First-principles data

| compound | symmetry | method | result |
|---|---|---|---|
| La₉AlGe₃S₂₁ | R3, #146 | r²SCAN | per-atom electron population of the occupied La(5d) states 1.7; per-atom electron population of the occupied La(4f) states 0.2; centroid of the occupied La 4f PDOS (E_VBM = 0) -1.32 eV; per-atom electron population of the occupied Al(3p) states 1.7; per-atom electron population of the occupied Ge(4s) states 1.2; centroid of the occupied Ge 4s PDOS (E_VBM = 0) -9.89 eV |
| YIn₂GaS₆ | C2/c, #15 | r2SCAN+rVV10 | per-atom electron population of the occupied Ga(4p) states 1.7; per-atom electron population of the occupied S(3p) states 4.7; centroid of the occupied S 3p PDOS (E_VBM = 0) -2.13 eV |
| Y₃Zn₂Al | P3̄m1, #164 | r²SCAN | per-atom electron population of the occupied Y(4d) states 2.4; mean energy of the filled yttrium 4d states measured from the Fermi level -1.77 eV; per-atom electron population of the occupied Zn(3d) states 9.9; mean energy of the filled zinc 3d states measured from the Fermi level -7.19 eV; per-atom electron population of the occupied Al(3p) states 2.6; mean energy of the filled aluminum 3p states measured from the Fermi level -1.77 eV |
| Ir₂ZnB | Cmcm, #63 | r²SCAN | per-atom electron population of the occupied Ir(5d) states 8.1; mean energy of the filled iridium 5d states measured from the Fermi level -3.48 eV; per-atom electron population of the occupied Zn(3d) states 10; mean energy of the filled zinc 3d states measured from the Fermi level -7.40 eV; per-atom electron population of the occupied B(2p) states 2.5; mean energy of the filled boron 2p states measured from the Fermi level -5.42 eV |
| Ni₂VTeSe₂ | P2₁/m, #11 | r2SCAN+rVV10 | per-atom electron population of the occupied Ni(3d) states 8.8; mean energy of the filled nickel 3d states measured from the Fermi level -2.16 eV; per-atom electron population of the occupied V(3d) states 3.9; mean energy of the filled vanadium 3d states measured from the Fermi level -2.14 eV; per-atom electron population of the occupied Te(5s) states 1.8; mean energy of the filled tellurium 5s states measured from the Fermi level -11.77 eV |
| YRhTe | F4̄3m, #216 | r²SCAN | per-atom electron population of the occupied Te(5p) states 4.3; centroid of the occupied Te 5p PDOS (E_VBM = 0) -4.41 eV |
| Tl2VCl5F | I4mm | r2SCAN+U+rVV10 | per-atom electron population of the occupied Tl(6s) states 2.0; centroid of the occupied Tl 6s PDOS (E_VBM = 0) -3.02 eV; per-atom electron population of the occupied Tl(6p) states 0.5; centroid of the occupied Tl 6p PDOS (E_VBM = 0) -2.60 eV; per-atom electron population of the occupied V(3d) states 3.1; centroid of the occupied V 3d PDOS (E_VBM = 0) -3.10 eV |
| Zr4AuGa3 | Pmm2 | r²SCAN | per-atom electron population of the occupied Ga(4p) states 2.5; mean energy of the filled gallium 4p states measured from the Fermi level -2.34 eV |